With r²SCAN, we obtain for MgCdZn₂Be₄Te₈ (space group P1) a volume per atom of 26.7 Å^3/atom.